Simulation summary

Crystal & System & Method & Remark & N↑ − N↓ summed over all O atoms [electrons] & N↑ − N↓ summed over all Y atoms [electrons] & N↑ − N↓ summed over all Zr atoms [electrons] \\
\hline
cubic Y2O3 & pair made of an Y monovacancy and a Zr substitutional on Y, defect charge -1, S = 1/2, Y positions (6 × O, d_avg = 2.28 Å) and (6 × O, d_avg = 2.28 Å), ~C1 point symmetry & DD-PBE0 on HSE06 geometries & this charge is never the stable one & 1.02 & -0.02 & 0.00 \\